| Formula | Symmetry | Functional | Plasma frequency [eV] | rms band velocity at the Fermi level [×10⁵ m/s] | ρλ [×10⁻¹⁶ Ω m²] | Minimum plasma frequency [eV] | Largest principal plasma frequency [eV] | Figure of merit ρλ along the optimal transport axis [×10⁻¹⁶ Ω m²] |
|---|---|---|---|---|---|---|---|---|
| Sc<sub>5</sub>Rh<sub>4</sub>Pt | P4/mmm | r2SCAN meta-GGA | 4.38 | 5.59 | 15.5 | 3.90 | 4.61 | 14.2 |
| MnNi<sub>14</sub>As | P4/mmm | r2SCAN meta-GGA | 3.85 | 2.29 | 10.9 | 3.80 | 3.87 | 10.6 |
| La3Mg2Ga | P-3m1 | r2SCAN meta-GGA | 2.92 | 3.12 | 19.1 | 2.90 | 2.93 | 18.9 |
| PdAu | Pmma | r2SCAN meta-GGA | 5.49 | 5.68 | 11.8 | 4.96 | 6.27 | 8.15 |
| Sr<sub>2</sub>NiGe<sub>3</sub> | Fmmm | r2SCAN meta-GGA | 3.15 | 4.65 | 24.4 | 1.89 | 3.80 | 17.5 |
| Cm<sub>2</sub>AsSe | R-3m | r2SCAN+rVV10 | 3.84 | 5.98 | 20.9 | 3.70 | 4.09 | 18.6 |
| Y<sub>6</sub>GeTe<sub>3</sub>S<sub>2</sub> | C2/m | r2SCAN+rVV10 | 3.49 | 5.63 | 23.4 | 2.41 | 3.95 | 18.4 |
| ordered Hf<sub>1.5</sub>Zr<sub>1.5</sub>Co<sub>2</sub> | Amm2 | r2SCAN meta-GGA | 2.10 | 1.84 | 22.6 | 1.47 | 2.80 | 13.5 |
| ScFeB2 | Pnma | r2SCAN meta-GGA | 1.36 | 2.02 | 62.2 | 1.23 | 1.45 | 58.7 |
| Sc6SnSb2Se3 | C2/m | r2SCAN meta-GGA | 3.69 | 5.79 | 21.5 | 3.55 | 3.80 | 20.5 |
| Sc<sub>3</sub>Co | Immm | r2SCAN meta-GGA | 3.59 | 3.34 | 13.2 | 3.10 | 3.82 | 10.9 |
| Tm<sub>2</sub>Au | Pnma | r2SCAN meta-GGA | 2.35 | 2.69 | 27.1 | 2.18 | 2.65 | 23.3 |